Simulation summary

Crystal  Symmetry  Case  Theory  Remark  Result
beta-Si3N4  P63/m  C on Si's site, net spin 0 μB at charge -2 and 1 μB at charge -3  DD-r2SCAN  one charge is never the lowest (negative U); one vibration describes it poorly; from an extrapolated curve; such values missed their lab check  HR factor, q = -3, starting at the q = -2 geometry 57
hydroxylated monoclinic ZrO2(-111), with 4.5 bridging OH per nm²  -  reaction O-Zr(OMe)3* + H2O → O-Zr(OH)(OMe)2* + MeOH (co-reactant's ligand exchange; following O-H* + Zr(OMe)4 → O-Zr(OMe)3* + MeOH; the grafted Zr is bonded to two O of the surface), 1.33 nm² cell  transition-state theory on r2SCAN+rVV10  this method missed its lab check on barriers; a higher saddle may lie on the way; the barrier may be largely the molecule's release from another site; the products lie above the transition state  log10(r/s⁻¹) per free site from the gas at 1 Torr and 300 °C 4.4; log10(r/s⁻¹) per free site from the gas at 1 Torr and 400 °C 4.1; decadic logarithm of the unimolecular rate constant (s⁻¹) for reaction of the adsorbed complex at 100 °C 2.1; decadic logarithm of the unimolecular rate constant (s⁻¹) for reaction of the adsorbed complex at 200 °C 4.3; decadic logarithm of the unimolecular rate constant (s⁻¹) for reaction of the adsorbed complex at 300 °C 5.7; decadic logarithm of the unimolecular rate constant (s⁻¹) for reaction of the adsorbed complex at 400 °C 6.7
cadmium telluride (CdTe)  -  cadmium-site germanium, in its lowest form at each charge  DD-r2SCAN  not checked against measurements  isotropic elastic dipole in charge state +2 with the Fermi level at the VBM (positive for lattice expansion) 1.2 eV
Al2O3(1-102) (α phase, hydroxylated, terminal OH: 4.1 nm⁻², bridging OH: 4.1 nm⁻²)  -  Al atom (in C2H6Al; bonded to 2 C, and to 2 O of the surface) of reacted AlMe3 (split into C2H6Al (on Al and O) and CH3 (on Al)), coverage 0.82 per nm²  r2SCAN+rVV10  other products may be lower  min. Al-C bond distance 1.95 Å; longest Al–C bond 2.02 Å; d_min(Al_ads–O_surf) 1.83 Å; maximum bond length r_max(Al–O_surf) 1.87 Å; Δz above the uppermost heavy atom of the adsorbate-free surface 0.3 Å
α-cristobalite SiO2(101) with 4.9 Cl per nm²  -  etch step (*O)3SiCl + HF(g) → (*O)2SiClF + *OH (HF breaking the Si-O back bond), 1.63 nm² cell  transition-state theory on HSE06-D3(BJ)//r2SCAN+rVV10  r2SCAN+rVV10 missed its lab check on barriers  log10(r/s⁻¹) for barrier crossing per vacant site from the gas at 1 Torr and 25 °C -16.1; log10(r/s⁻¹) for barrier crossing per vacant site from the gas at 1 Torr and 250 °C -8.2; log10(r/s⁻¹) for barrier crossing per vacant site from the gas at 1 Torr and 600 °C -3.9; decadic logarithm of the barrier-crossing rate constant in s⁻¹ from the adsorbed state at 25 °C -9.1
the gas-phase dissociative ionization e⁻ + BBr3(NHMe2) → BBr2(NHMe2)⁺ + Br + 2 e⁻  -  -  CCSD(T)//ωB97X-D3(BJ)  not checked against measurements  thermochemical reaction threshold ΔE(0 K) 9.45 eV
orthorhombic Hf0.5Zr0.5O2 between TiN(111) electrodes with 5.6 more O per nm²  -  added O atom (bonded to 2 Ti at 2.01 to 2.20 Å and 2 Zr at 2.18 to 2.28 Å; 1.5 Å into the orthorhombic Hf0.5Zr0.5O2 from the electrode's outer plane that the polarization points away from) at interstitial O (1.5 Å into the orthorhombic Hf0.5Zr0.5O2 from the electrode's outer plane that the polarization points away from) in a stack  LAK ΔSCF on r2SCAN geometries  atoms' shifts narrowly missed their lab check; one small model of the interface; the oxide has a head-to-head domain wall; includes a wider rearrangement of the stack; atoms move off their sites; the oxide's binding energies are probably too high  Fermi-level-referenced O 1s binding energy (calibrated with one measured line) 530.47 eV
Si0.5Ge0.5(100) p(2×2) buckled-dimer surface with 6.5 O atoms nm⁻² adsorbed on the initially clean surface  -  1.23 nm² cell  HSE06//r2SCAN+rVV10  a rebuilt layer, which a real surface needn't reach; one random arrangement of the alloy; r2SCAN+rVV10 missed its lab check on level shifts  valence band maximum of the slab's upper half relative to vacuum -4.72 eV; conduction band edge of the slab's upper half on the absolute (vacuum) scale -3.71 eV
chlorinated (-111)-oriented slab of monoclinic HfO2 with 9.2 × 10¹⁴ chlorine atoms per cm²  -  reaction Hf* + 4 Cl* + 2 CNCH3(g) → Hf vacancy + HfCl4(CNCH3)2(g) at a top Hf atom (originally bonded to 4 O and 3 Cl), 1.31 nm² cell  rev-vdW-DF2//r2SCAN+rVV10  not checked against measurements; includes the strain of a crowded layer; may include a rearrangement of the surface  net reaction energy per atom removed -0.70 eV
W(C2H5)Cl5* + H* → WCl5* + C2H6* on W(110)  -  -  optB88-vdW//rev-vdW-DF2  the same calculation in rev-vdW-DF2 missed its lab check; only an estimate, as no saddle converged  activation energy Ea (reference: reactants adsorbed separately) 0.15 eV
one N atom on free-standing monolayer h-BN with a six-atom hole (one ring) whose 6 rim atoms each carry one H  -  -  rev-vdW-DF2 on r2SCAN+rVV10 geometries  r2SCAN+rVV10 missed the one such barrier measured; changing places with one of the sheet's atoms may be far easier; partly strain, at r2SCAN+rVV10's lattice constant  transition-state energy for permeation relative to the free atom 0.43 eV; saddle-point energy for passage through the sheet, referenced to ½ N2 5.54 eV; energy relative to an adatom on the pristine sheet, at the transition state for passing through 0.94 eV
free-standing fluorite (Fm-3m) CeO2(111) slab with 5 cation layers  -  with 1 × (O replaced by 2 Cl) on each face per 51 Å² cell  one-shot HSE06 on r2SCAN+rVV10 orbitals and geometries  this method missed its lab check; the k-mesh can miss a band edge  bulk-referenced ionization potential (average of the two surfaces) 8.64 eV